Simulation summary

At the DFT-r2SCAN level, a freestanding 0.99-nm-thick (110)-oriented thin film of copper dialuminide (CuAl2) in I4/mcm, no. 140 (9 atomic layers, both faces Al-terminated and cut 1.35 Å above the next Al layer, with 4.9 O atoms/nm² adsorbed in an ordered layer on the top face) shows an electronic density of states D(EF) per atom of the conducting material of 0.365 states/(eV atom).
At the LDA on r²SCAN+rVV10 geometries level, a freestanding (010)-oriented ZrO2 thin film 6 cation layers thick, cut from the ferroelectric orthorhombic Pca2_1 phase (polar axis c, with 1 × (O replaced by 2 F) on each face per 27 Å² cell) (remark: not checked against measurements) shows a surface energy (mean of both faces, relative to the crystal and free HF and H2O at 0 K) of 0.40 J m⁻², a relative energy (references: monoclinic P21/c bulk, free HF and free H2O, 0 K) of 151.0 meV per cation, a relative energy of the parent bulk polymorph, referenced to bulk monoclinic P21/c of 40.1 meV per cation, an E(products) − E(reactants) per O replaced by 2 F when the clean slab reacts with HF and liberates H2O of -2.563 eV and an absolute electrostatic potential energy difference between the vacuum regions on either side of the slab of 0.00 eV.
At the DFT-r2SCAN level, Sc-decorated Σ5 (210)[001] symmetric tilt GB in face-centred cubic Cu (1.17 solute atoms per nm²) (remark: this method missed its lab check) shows a solute segregation energy from its most stable site in bulk Cu to the most favourable segregation site (negative for exothermic segregation) of -0.89 eV.
According to ωB97M-V/SMD//B3LYP-D4, the solution-phase Si-Si bond oxidation of Si(SiH3)F2-SiH3 (Si cluster model, oxidizer: Cl2, solvent: water) (3 further explicit waters, etchant at 1 mol/L, multistep oxidation) (remark: this method missed its lab check) has a Gibbs free energy of the reactant complex relative to the separated reactants at 25 °C of 25.5 kJ mol⁻¹, a relative Gibbs energy of TS1 (Si-O bond forming and H transfer, 25 °C, separated reactants taken as zero) of 59.0 kJ mol⁻¹, a ΔG of the adduct intermediate with respect to the separate reactants at 25 °C of 37.1 kJ mol⁻¹, a free energy of the second transition state (formation of the Si-Cl bond with cleavage of the Si-Si and Cl-Cl bonds) with respect to the isolated reactants at 25 °C of 64.7 kJ mol⁻¹ and a relative Gibbs energy of the post-reaction complex (25 °C, separated reactants as zero) of -401.7 kJ mol⁻¹.
According to r²SCAN+rVV10, polar orthorhombic (Pca21) HfO2 with La on 6.25% of the cation sites and compensating vacancies on 1.56% of the O sites ((001) film at -1% biaxial strain, one quasi-random Hf30La2O63 cell) has an average volume per cation of 33.33 Å3, an average polar anion displacement relative to the fluorite structure of 0.285 Å and an average biaxial film stress σf (compressive negative) of -4.5 GPa.
According to r²SCAN-D4//ωB97X-D3(BJ), Cl atom loss from gaseous HfCl2(NH3) to form HfCl(NH3) (remark: not checked against measurements) has a bond strength (BDE, 0 K) of 5.15 eV.
According to r²SCAN+rVV10, a neutral Bi atom on P's site in H-covered InP(001)-2×2 (one H on each dimer, 1.39 nm² cell) (remark: this method missed its lab check) has a segregation energy from the ninth atomic layer to the top atomic layer (a covered site) (negative if favourable) of -0.05 eV, a segregation energy from the ninth atomic layer to the top atomic layer (a threefold site next to one anion) (negative if favourable) of -1.17 eV, a segregation energy from the ninth atomic layer to the third atomic layer (negative if favourable) of -0.63 eV, a segregation energy from the ninth atomic layer to the fifth atomic layer (negative if favourable) of -0.06 eV and a segregation energy from the ninth atomic layer to the seventh atomic layer (negative if favourable) of -0.13 eV.
According to scalar-relativistic Hartree-Fock, the H–Ti pair (neutral atoms, isolated) (lowest electronic state found, classical scattering by the repulsive part of the potential, by centre-of-mass energy) (remark: not checked against measurements) has a transport cross section at 100 eV of 0.810 Å², a transport cross section at 300 eV of 0.358 Å², a transport cross section at 1000 eV of 0.111 Å² and a transport cross section at 3000 eV of 0.0296 Å².